Simulation summary

compound & symmetry & system & functional & substitution energy [eV] \\
\hline
BaRu4Sb12 & Im-3 & Os substituting for Ru, 1 in 8 & r2SCAN meta-GGA & 0.67 \\